Simulation summary

crystal	symmetry	functional	remark	result
rhombohedral Bi2Sb2S3Se3	R3m	PET-OMat-S+D3(BJ) (machine-learned potential)	-	elastic stiffness constant C44 18.52 GPa; ν (Hill average) 0.285
rhombohedral Cd7SeTe6	R-3m	PET-OMAD-S (machine-learned potential)	-	elastic stiffness constant C44 31.42 GPa; ν (Hill average) 0.322; longitudinal sound speed in the polycrystalline material 3.358 km/s; polycrystalline transverse sound velocity 1.720 km/s; elastic-constant Debye temperature TD 193.1 K
hexagonal CrTa2N3	P-6	PET-OMat-S (machine-learned potential)	-	elastic stiffness constant C44 124.9 GPa
tetragonal AgCs2SbI6	P4/mmm	PBE+D3	doubtful	elastic stiffness constant C44 7.41 GPa; ν (Hill average) 0.286; longitudinal sound speed in the polycrystalline material 2.630 km/s; polycrystalline transverse sound velocity 1.440 km/s; elastic-constant Debye temperature TD 134.6 K
tetragonal Ni3Co3FeMn	P-4m2	SevenNet-l3i5 (machine-learned potential)	-	elastic stiffness constant C44 134.7 GPa; ν (Hill average) 0.307; longitudinal sound speed in the polycrystalline material 5.974 km/s; polycrystalline transverse sound velocity 3.154 km/s; elastic-constant Debye temperature TD 472.0 K
rhombohedral SbBiSe2Te	R3m	PBE+D3(BJ)	-	elastic stiffness constant C44 31.28 GPa; ν (Hill average) 0.240
Pb3ZrTi2O9	P4mm	MACE-MPA-0 (machine-learned potential)	-	elastic stiffness constant C44 8.66 GPa
tetragonal Au3Ni5	I4/mmm	SevenNet-0 (machine-learned potential)	-	elastic stiffness constant C44 61.05 GPa